* Al$_2$Ga$_3$N$_3$O$_3$ (space group Pmm2, orthorhombic): MS0 mean electron mass 0.28 electron masses